Computed values

Crystal & Symmetry & Method & Elastic Debye temperature [K] \\
\hline
GdKPo2 & P6_3/mmc, no. 194 & r2SCAN meta-GGA & 149.7 \\
WScCa2O6 & C2/m, no. 12 & DFT (PBEsol) & 546.9 \\
ThLiNTe & R-3m, no. 166 & DFT (PBEsol) & 276.1 \\
AgAu3Al & Cm & PET-OMAD-S (machine-learned potential) & 156.8 \\
LaAgAu3In & R3m & MACE-MPA-0 (machine-learned potential) & 134.5 \\
Sc4As3S & Cmmm, no. 65 & DFT (PBEsol) & 451.6 \\
GaTiMg2 & P4/mmm, no. 123 & HSE06 hybrid DFT & 459.5 \\
InMgCaNaBr6 & R3, no. 146 & DFT (PBEsol) & 166.0 \\
Zr4CO & P2/m, no. 10 & r2SCAN meta-GGA & 376.2 \\
CdAg2SiSe2Te2 & C2, no. 5 & PBEsol0 & 186.9 \\
Ag3Cu2 & C2/m, no. 12 & DFT (PBEsol) & 226.9 \\
SrGaAlS4 & P4/nbm & DFT (PBEsol) & 315.5 \\
Al4PAs2Sb & R3m, no. 160 & SOGGA & 365.5 \\
MgAsSe2Br & C2/m & DFT (PBEsol) & 232.1 \\
Ag5Pt & P-6m2, no. 187 & PET-MAD-S 1.6 (machine-learned potential) & 225.4 \\
ZnCsSb & P6_3/mmc, no. 194 & DFT (PBEsol) & 190.2 \\
HfSnS4 & I-4 & DFT (PBEsol) & 134.8 \\
Cd3MgSeTe3 & Cm, no. 8 & DFT (PBEsol) & 165.3 \\
TiZr2HfN4 & Pmmm, no. 47 & DFT (PBEsol) & 651.7 \\
BeNaP & P-6m2, no. 187 & DFT-LDA & 541.3 \\
Cu2Fe2Co & P2/m, no. 10 & EAM (force field) & 326.3 \\
Rb2SO2F4 & I4/mmm, no. 139 & DFT (PBEsol) & 208.6 \\
CuPt2B & Imma, no. 74 & PET-MAD-S 1.6 (machine-learned potential) & 229.5 \\
Pb4Se2STe & Cm & DFT-LDA & 213.7 \\